* D024 TiPd₃: r2SCAN meta-GGA width of the spectral range with hyperbolic behavior 0.00 eV, CIELAB chroma 3, color coordinate L* 85, red–green coordinate a* 1, b* 2, smallest eigenvalue of the plasma frequency tensor 2.28 eV